First-principles data

Within HSEsol, the intermetallic Mg2Tl(10-10) surface (space group P-62m) (21.1 Å thick film) is found to have a density of states within about 0.2 eV of the Fermi level of 0.297 states/eV per atom.
The (100) facet of tantalum aluminum oxide Ta2AlO6 (space group P4_2/mnm) (4.6 Å thick film) was studied in HSE03 (remark: doubtful), where its work function equals 3.89 eV.
Within LDA, the Y2SSe2(010) surface (space group Immm) (5.6 Å thick film) is found to have an electron affinity of 4.30 eV.
Within r2SCAN, the barium aluminum gallium oxide BaAl3GaO7 (space group P6_3) is found to have a bulk modulus of 164 GPa.
Sc4ZnS2 (space group P21/m) was studied in r2SCAN+D3(BJ)-ATM, where its density of states within about 0.4 eV of the Fermi level equals 0.612 states/eV per atom.
intermetallic Ti2CuSn (space group P4/mmm) was studied in r2SCAN, where its density of states within about 0.4 eV of the Fermi level equals 0.952 states/eV per atom.
A neutral vacant Ti site in hafnium titanium germanide Hf3Ti2Ge3 (space group P6_3/mcm) (32-atom host supercell, chemical potentials taken from the elemental phases) was studied in LAK (remark: doubtful: it includes the strain energy of another functional's geometry), where its formation energy equals 2.41 eV.
A neutral vacant Ta site in intermetallic Hf3TaRu2 (space group P4/mmm) (24-atom host supercell, chemical potentials taken from the elemental phases) was studied in PBEsol, where its formation energy equals 2.02 eV.
Within DSH, a Cs dopant on a Rb site in rubidium barium bromide RbBaBr3 (space group Pmmn) (substituted fraction x = 1/6) is found to have a calculated widest gap near the Fermi level of 7.207 eV and a calculated gap between filled and empty levels of 7.207 eV.
Within PBEsol, the calcium mercury oxide CaHgO2 (space group C2/m) is found to have a shear modulus (Hill average) of 18.37 GPa, a Young's modulus (Hill average) of 50.96 GPa, a Poisson's ratio (Hill average) of 0.387, a longitudinal speed of sound in a polycrystal of 3.865 km/s, a transverse speed of sound in a polycrystal of 1.661 km/s and an elastic Debye temperature of 217.3 K.
intermetallic Ti2V4W3 (space group P-3m1) was studied in HSE06, where its calculated band gap equals 0.00 eV.
Within PBEsol, an O dopant on a N site (site 3 of 3) in indium aluminum nitride In4AlN5 (space group I-4m2) (substituted fraction x = 1/25) is found to have a calculated gap between filled and empty levels of 0.000 eV.
The (10-10) facet of yttrium scandium antimonide YScSb2 (space group P-3m1) (14.5 Å thick film) was studied in LDA, where its work function equals 4.60 eV.
A nanosheet of InGa5TeSe5 was studied in HSE06 (remark: doubtful), where its ionization potential equals 6.12 eV.
Within HSE06, a Ga dopant on an Al site (next to 8 Al and 4 Ti) in intermetallic TiTaAl4 (space group I-4m2) (substituted fraction x = 1/16) is found to have a density of states within about 0.4 eV of the Fermi level of 0.382 states/eV per atom.
intermetallic Ni9Hf4Ti5 (space group P31m) was studied in PBEsol, where its net magnetic moment equals 0.05 μB per atom.
The (10-10) surface of Ti3MoAl2 (space group P-3m1) (15.4 Å film) was studied in r2SCAN+rVV10+SOC (remark: doubtful: it includes the strain energy of another functional's geometry), where its surface energy equals 2.64 J/m².
A (001)-oriented film of titanium oxide TiO2 (~7 Å thick) was studied in LDA, where its calculated band gap equals 1.52 eV.
Within HSE06, MgTe2 (space group Pnnm) is found to have a formation energy of -0.68 eV per atom.
Ti9In3O2 (space group P-3m1) was studied in PBEsol, where its density of states within about 0.4 eV of the Fermi level equals 1.072 states/eV per atom.
Within r2SCAN0, neutral Ar at an interstitial site in sodium copper zirconium fluoride NaCuZr2F11 (space group P-1) (calculated in a cell of 30 atoms) is found to have a calculated gap between filled and empty levels of 6.629 eV, a net spin moment of the cell of 2 μB and a largest spin moment on one atom of 0.880 μB.
Within r2SCAN+SOC, the (010) facet of manganese rhodium silicide Mn2Rh3Si (space group Cmmm) (6.3 Å thick film) is found to have a density of states within about 0.2 eV of the Fermi level of 0.577 states/eV per atom, a largest spin moment on one atom of 4.153 μB and a largest orbital moment on one atom, in size of 0.038 μB.
the Ac2S2Te(10-11) surface (space group P-3m1) (11.1 Å thick film) was studied in rev-vdW-DF2, where its electron affinity equals 2.28 eV.
A neutral Mo-on-W antisite (site 1 of 3) in TaW3MoN5 (space group P3m1) (40-atom cell) was studied in r2SCAN, where its density of states within about 0.4 eV of the Fermi level equals 0.451 states/eV per atom.